A surface W atom (bonded to 10 W, and to N and C of the adsorbate; 0.1 Å above the adsorbate-free surface's top heavy atom) beside reacted Hf(NMe2)4 (split into C8H23HfN4 (on W) and H (on W)) on clean W(110) surface (surface coverage 0.88 nm⁻²) was studied in RPBE ΔSCF on r2SCAN+rVV10 geometries (remark: its lab check passed, but had no case like this; other products may be lower), where its core-level W 4f7/2 binding energy (from the Fermi level, calibrated to one measured line) equals 31.41 eV and its core-level W 4f7/2 binding-energy shift (relative to the substrate's own line) equals 0.02 eV.
Within RPBE ΔSCF on r2SCAN+rVV10 geometries, a surface W atom (bonded to 2 N; 0.4 Å below the surface's top heavy atom; one of 8 alike) of bare tetragonal W2N(001), of the β-Mo2N type (remark: its lab check passed, but had no case like this; the surface is metastable, as it has a lower form; its calibration, in a metal, may not carry over) is found to have a core-level W 4f7/2 binding energy (from the Fermi level, calibrated to one measured line) of 31.69 eV.
A W atom (bonded to 2 O at 2.25 to 2.33 Å and 6 W at 2.59 to 3.26 Å; in the electrode's outer plane) in a stack of W(110)/amorphous Al2O3/W(110) with an excess of 6.2 O atoms nm⁻² was studied in r2SCAN ΔSCF (remark: atoms' shifts narrowly missed their lab check; one small model of the interface; the stack has a lower, rebuilt form), where its core-level W 4f7/2 binding energy (from the Fermi level, calibrated to one measured line) equals 31.26 eV and its core-level W 4f binding-energy shift (relative to the mean line inside the electrode) equals 0.15 eV.
Within PBEsol ΔSCF on r2SCAN geometries, a W atom (bonded to 2 O at 2.08 to 2.09 Å and 9 W at 2.70 to 3.23 Å; bonded to the added O; in the electrode's outer plane) at interstitial O (1.5 Å into the monoclinic HfO2(010) from the electrode's outer plane) in a stack of W(110)/m-HfO2(010)/W(110) (+5.6 O/nm²) (remark: atoms' shifts narrowly missed their lab check; one small model of the interface) is found to have a core-level W 4f7/2 binding energy (from the Fermi level, calibrated to one measured line) of 31.40 eV, a core-level W 4f binding-energy shift (relative to the mean line inside the electrode without the defect) of 0.25 eV, an initial-state part of the W 4f shift (relative to the mean line inside the electrode without the defect) of 0.38 eV and a final-state (screening) part of the W 4f shift (relative to the mean line inside the electrode without the defect) of -0.13 eV.
Within PBEsol ΔSCF on r2SCAN geometries, a W atom (bonded to 2 O at 2.17 to 2.18 Å and 7 W at 2.75 to 3.25 Å; in the electrode's outer plane that the polarization points towards) in a stack of orthorhombic Hf0.5Zr0.5O2 sandwiched between W(001) electrodes (remark: atoms' shifts narrowly missed their lab check; one small model of the interface) is found to have a core-level W 4f7/2 binding energy (from the Fermi level, calibrated to one measured line) of 31.27 eV, a core-level W 4f binding-energy shift (relative to the mean line inside the electrode) of 0.23 eV, an initial-state part of the W 4f shift (relative to the mean line inside the electrode) of 0.41 eV and a final-state (screening) part of the W 4f shift (relative to the mean line inside the electrode) of -0.18 eV.